Computed values

r2SCAN on HSE06 geometries run on alpha-aluminium oxide [R-3c, no. 167], Rh in an interstitial position (Rh_i), defect charge 0, electron spin 1/2, point symmetry ~C1 finished: total spin-up minus spin-down population of the Al atoms = -0.03 electrons, total spin-up minus spin-down population of the O atoms = 0.23 electrons, total spin-up minus spin-down population of the Rh atoms = 0.80 electrons
DD-PBE0 on HSE06 geometries run on aluminium nitride, Ti–Y complex (Ti_Al–Y_Al), spin-1/2 center with charge 0, near-Cs symmetry finished: total spin-up minus spin-down population of the Al atoms = 0.05 electrons, total spin-up minus spin-down population of the N atoms = 0.10 electrons, total spin-up minus spin-down population of the Ti atoms = 0.82 electrons, total spin-up minus spin-down population of the Y atoms = 0.02 electrons